First-principles data

compound  symmetry  method  atomic volume [Å³/atom]
NiCu2Sn4  C2/m, #12  r²SCAN  18.9